First-principles data

* YTe₂ (C2/m): r²SCAN+rVV10 DOS(EF) (with SOC) 0.09 per eV per atom
* Ho₃NbO₇ (P-1): hybrid DFT (HSE06) (remark: 4f levels left out) calculated lowest direct bandgap 4.46 eV